{"formula": "surface reaction CH3CHCH3_ads → CH3CHCH2_ads + H_ads on C54-type TiSi2(131) terminated by both Si and Ti atoms (axis convention a < b < c)", "xc": "harmonic transition-state theory on rev-vdW-DF2", "remark": "this method missed its lab check on barriers", "log10 of the forward rate constant in s⁻¹ (200 °C)": 7.6, "log10 of the forward rate constant in s⁻¹ (300 °C)": 8.7, "log10 of the forward rate constant in s⁻¹ (400 °C)": 9.4, "log10 of the backward rate constant in s⁻¹ (300 °C, per site at unit coverages)": 9.2}
{"formula": "4-atom bismuth nucleus on the clean RuO2(110) surface", "case": "most stable configuration found, no reaction with the surface", "xc": "r2SCAN+rVV10", "remark": "this method missed its lab check; the slab's magnetism may be an artefact", "binding energy per atom against isolated adatoms (positive if bound) [eV]": 0.45, "energy to detach one atom as an isolated adatom [eV]": 0.57, "binding energy per atom against free atoms (positive if bound) [eV]": 2.91, "energy to split into adsorbed clusters of 2 and 2 atoms [eV]": 0.02}
{"formula": "IGZO (ZnInGaO4)", "sg": "#160", "case": "Au interstitial (Au_i), chemical potentials referenced to the elemental phases", "xc": "HSE06 hybrid DFT", "remark": "a lower state may be missing; not checked against measurements", "formation energy with Fermi level in mid gap [eV]": 3.41, "most stable charge with Fermi level in mid gap [e]": 1, "formation energy with Fermi level at valence band top (charge +1) [eV]": 1.88}
{"formula": "bare (111)-oriented rhodium surface", "case": "surface Rh atom (bonded to 9 Rh, and to 2 C of the adsorbate; 0.2 Å above the adsorbate-free surface's top heavy atom) beside reacted Cr(CO)6 (split into C4CrO4 (on Rh) and 2 × CO (on Rh)), 1.01 nm⁻² coverage", "xc": "PBEsol ΔSCF on r2SCAN+rVV10 geometries", "remark": "its lab check passed, but had no case like this; other products may be lower", "core-level Rh 3d5/2 binding energy (from the Fermi level, calibrated to one measured line) [eV]": 306.87, "core-level Rh 3d5/2 binding-energy shift (relative to the substrate's own line) [eV]": -0.35}
{"formula": "amorphous-phase Mo48Si12N40", "case": "from a melt-quench simulation", "xc": "LDA on PBEsol geometries", "remark": "a learned potential made the glass", "density of states at the Fermi level [states/(eV atom)]": 0.47}
{"formula": "c-diindium trioxide", "case": "complex of a Zr atom occupying an In lattice site and an O interstitial (Zr_In–O_i), charge 0, spin 1/2, on the In site with 6 O at a mean 2.19 Å, about C1 symmetry, nucleus: In with 6 O at 2.13 to 2.27 Å, 3.11 Å from the atom with the most spin", "xc": "PBEsol on HSE06 geometries", "remark": "this charge is never the stable one; the isotropic part lacks core polarization", "isotropic ¹¹⁵In hyperfine coupling a [MHz]": -49.2, "axial ¹¹⁵In hyperfine coupling b (A∥ = a + 2b) [MHz]": -1.07}
{"formula": "CuAu-type In0.5Ga0.5As", "case": "complex of a Sn atom occupying an In lattice site and a H interstitial (Sn_In–H_i), In and Ga in alternate (001) planes (the real alloy is mostly random), charge 0, Cs symmetry, local vibrational mode: the highest of 3, mainly a stretch of Sn-H", "xc": "PBEsol at r2SCAN's lattice", "harmonic wavenumber (64-site cell, one k-point) [cm-1]": 1374}
{"formula": "MgZn7Se8", "sg": "F-43m", "case": "C on Mg's site, an ordered alloy", "xc": "HSE06 hybrid DFT", "emission width at 300 K (electron capture at charge +2) [eV]": 0.47}
{"formula": "MgAl2O4 in the amorphous state", "case": "one Ne atom, at one cell's bottleneck, in a ring of 5 Al, 1 Mg and 6 O atoms, centred 1.8 Å from the nearest atom of the undisturbed glass, closest contact Ne to Mg 2.08 Å", "xc": "r2SCAN on r2SCAN+rVV10 geometries", "remark": "not checked against measurements; a learned potential made the glass", "barrier to permeation (highest point of the easiest path through the glass, relative to the free gas) [eV]": 2.21, "barrier to diffusion (highest point of the easiest path through the glass, relative to the lowest site) [eV]": 2.11}
{"formula": "gas-phase ligand-exchange reaction Ta(CH3)3Cl2 + SiCl(CH3)3 → Ta(CH3)2Cl3 + Si(CH3)4", "xc": "r2SCAN-D4//ωB97X-D3(BJ)", "remark": "not checked against measurements", "reaction enthalpy at 298 K [kJ/mol]": -43.5}
{"formula": "the reaction HCl* → Cl* + H* on Si-terminated Mo3Si(110) precovered with 11.8 N per nm²", "case": "1.35 nm² cell", "xc": "RPBE//rev-vdW-DF2", "remark": "the surface itself rearranges; the layer rearranges into a lower form than its reference; an adsorbed state may be short-lived; the layer has a lower arrangement that the search missed; counts from the reactant's rearranged layer; the top may be too high, as its layer is in a higher form than the reactant's; may include a further rebuilding of the surface; the barrier may be far too high, as the top wasn't joined to the reactant; no saddle, as the path falls straight to the products", "energy of the proposed path's top above the adsorbed reactant [eV]": 0.48}
{"formula": "clean (100) surface of MnO", "case": "reaction Mn* + WF6(g) → [1 W in Mn's place, with 4 F adsorbed]* + MnF2(g) at a top Mn atom (originally bonded to 5 O), lateral cell area of 1.35 nm²", "xc": "RPBE//r2SCAN+rVV10", "remark": "not checked against measurements; the new atom lies far from the old one's site", "reaction energy of the conversion [eV]": -1.33}